Within LAK on r2SCAN geometries, a Ga atom (bonded to 4 O; 3.81 Å from the defect) at an O vacancy holding two H (charge +2; as one H on metal and a hydroxyl; the missing O was bonded to 3 In and 1 Zn; nearest metals In at 2.0 Å, In at 2.3 Å, In at 2.4 Å, Zn at 2.4 Å and Zn at 3.0 Å) in InGaZnO4 in the amorphous phase (remark: such values missed their lab check; a learned potential made the glass) is found to have a C_Q (e²qQ/h) of ⁷¹Ga of -13.7 MHz.
Within transition-state theory on optB88-vdW//r2SCAN+rVV10, the reaction O-H* + MoCp2H2 → O-MoH(C5H5)2* + H2 (MoCp2H2 = bis(cyclopentadienyl)dihydridomolybdenum) on non-crystalline SiO2 with 4.1 surface OH groups per square nanometer (in-plane cell area 1.45 nm², pressure of the gas 10 Pa) (remark: r2SCAN+rVV10 missed its lab check on sticking probabilities; a higher saddle may lie on the way; one patch of a glass that a learned potential made; the adsorbed and transition states count from slightly different forms of the surface; the reference surface relaxed to a lower form; the slab has a lower form; the surface rearranged as it relaxed) is found to have a log10 of net reaction events per site per second at 150 °C, disregarding competing reactions of -1.0, a log10 of net reaction events per site per second at 250 °C, disregarding competing reactions of 0.9, a log10 of net reaction events per site per second at 350 °C, disregarding competing reactions of 0.8 and a log10 of net reaction events per site per second at 450 °C, disregarding competing reactions of 0.7.